{"formula": "Hf2ZrWN4", "sg": "P2/m", "xc": "PET-OMat-S (machine-learned potential)", "average volume per atom [Å³ per atom]": 11}